First-principles data

With WC, we obtain for Co3Zn4 (No. 166) (same cell size and shape as Ir3Zn4) (remark: doubtful: a control may not isolate what it is meant to, or may not be quite as described) a net magnetic moment of 0.4 μB/atom.

Calculations on Co2NiPt2 (R3m) (on the lattice of Co2NiAl2) with HSE12 yield a net magnetic moment of 1.3 μB/atom.

Calculations on Y3FeMg5 (No. 189) (same cell size and shape as Y3FeIn5) with SOGGA yield a net magnetic moment of 0.3 μB/atom.

With HSEsol, we obtain for MnFe8Co3Pd4 (P4mm) a net magnetic moment of 2.2 μB/atom.

Calculations on α-Sr2VO4 with r2SCAN meta-GGA yield a net magnetic moment of 0.1 μB/atom.

With DFT (PBEsol), we obtain for CrMg3 (No. 139) a net magnetic moment of 1.0 μB/atom.

Calculations on Pd3FePt4 (No. 123) with LAK yield a net magnetic moment of 0.7 μB/atom.

With r2SCAN meta-GGA, we obtain for RhCo6 (No. 12) a net magnetic moment of 1.7 μB/atom.